{"compound": "amorphous HfO₂ with 6.7 OH/nm²", "system": "reaction O-[C5H13O2Si]* + Hf(MeCp)2Me(OMe) → O-Hf(MeCp)2(OMe)* + [C5H13O2Si]Me* (Hf(MeCp)2Me(OMe) = methoxo(methyl)bis(methylcyclopentadienyl)hafnium) at a full inhibitor layer of trimethoxy(propyl)silane (bound by Si(nPr)(OMe)3 + H* → SiC5H13O2* + CH4O; 2.5 per nm²), less one molecule per cell,, lateral cell area 1.19 nm², under 10 Pa of gas", "method": "transition-state theory on rev-vdW-DF2//r2SCAN+rVV10", "remark": "not checked against measurements; a spectator ligand has slipped on or left its metal; an unconfirmed saddle; one patch of a glass that a learned potential made; the product can fall back, so it assumes a further step that takes 1 s; with estimated vibrations", "log10(net TOF / s⁻¹) at 150 °C, without competing reactions": -21.1, "log10(net TOF / s⁻¹) at 250 °C, without competing reactions": -20.3, "log10(net TOF / s⁻¹) at 350 °C, without competing reactions": -19.8}